First-principles data

Formula & Symmetry & System & Theory & Remark & Heat of formation [eV/atom] & lab value \\
\hline
LaB$_5$P & P4mm, #99 & - & MACE-MPA-0 (machine-learned potential) & - & -0.39 & - \\
Tl$_2$InBr$_3$ & Cmmm, #65 & - & WC & - & -0.95 & - \\
rubidium tetrafluoroaluminate & P4/mmm, #123 & - & PET-MAD-S 1.6 (machine-learned potential) & - & -3.67 & - \\
Ga2TeSe & P3m1 & - & r2SCAN & doubtful: it includes the strain energy of another functional's geometry & -0.54 & - \\
TiMoSi$_4$ & P2$_1$/m, #11 & - & WC & doubtful: it includes the strain energy of another functional's geometry & -0.40 & - \\
Hf$_3$Ge$_3$N$_8$ & Imm2, #44 & - & PBE & doubtful: it includes the strain energy of another functional's geometry & -0.59 & - \\
CaCu5-type LaCu$_5$ & - & - & LAK & doubtful: it includes the strain energy of another functional's geometry & -0.10 & formation enthalpy = -75.7 kJ/mol (298 K) \\
Fe3Co2Ni7 & Pmmm & - & MACE-MPA-0 (machine-learned potential) & - & -0.07 & - \\
Mg$_4$As$_2$O$_9$ & P$\bar{3}$, #147 & 25% unlike-species pairs, P$\bar{3}$ ordering & MACE-MPA-0 (machine-learned potential) & - & -1.93 & - \\
Cu$_2$AuSn & F$\bar{4}$3m, #216 & - & PBE & - & 0.05 & - \\
Ca2ZrRuO6 & Fm-3m & - & SevenNet-0 (machine-learned potential) & - & -2.41 & - \\
Bi3SbSTe5 & P1 & - & PBEsol+D3(BJ) & doubtful: it includes the strain energy of another functional's geometry & -0.18 & - \\